First-principles data

[r2SCAN+rVV10+SOC] hexagonal Ti6ZnTe2 [P-62m], (10-10) face, 12.2 Å film (remark: doubtful: it includes the strain energy of another functional's geometry): γ_surf = 1.60 J/m2
[vdW-DF-C09] orthorhombic In3NP2 [Cmc21], (110) face, 11.5 Å film (remark: doubtful: it includes the strain energy of another functional's geometry): γ_surf = 0.75 J/m2
[PET-OMat-S (machine-learned potential)] monoclinic LuWO4 [P2/c], (010) face, 11.0 Å film: γ_surf = 0.68 J/m2
[HSE] orthorhombic Au2Ag [Pnma], (100) face, 11.6 Å film (remark: doubtful: it includes the strain energy of another functional's geometry): γ_surf = 1.01 J/m2
[GGA-PBEsol] Sc2SnO2 [I4/mmm], (100) surface, 5.3 Å film: γ_surf = 1.03 J/m2
[optB88-vdW] orthorhombic Ti5Cu [Cmmm], (100) face, 4.0 Å film (remark: doubtful: it includes the strain energy of another functional's geometry): γ_surf = 1.74 J/m2
[PET-OMat-S (machine-learned potential)] tetragonal Rh2Pt3 [I4/mmm], (001) face, 9.7 Å film: γ_surf = 1.81 J/m2
[HSE03] tetragonal Ti2Au [I4/mmm], (001) face, 22.3 Å film (remark: doubtful: it includes the strain energy of another functional's geometry): γ_surf = 3.13 J/m2
[BEEF-vdW] tetragonal Ag2CuSnSe4 [I-42m], (100) face, 11.4 Å film (remark: doubtful: it includes the strain energy of another functional's geometry): γ_surf = 0.43 J/m2
[r²SCAN] hexagonal TiCuAl [P-6m2], (11-20) face, 8.4 Å film: γ_surf = 2.01 J/m2
[GGA-PBEsol] Sc6Sn2N [Fm-3m], (111) surface, 20.5 Å film: γ_surf = 1.25 J/m2
[r²SCAN] rhombohedral Cs3K2AuAs2 [R-3m], (11-20) face, 8.9 Å film: γ_surf = 0.36 J/m2